- TaNbGa6 (P4/mmm), +1.5% biaxial strain in the (001) plane: r²SCAN atomic volume 16.0 Å^3/atom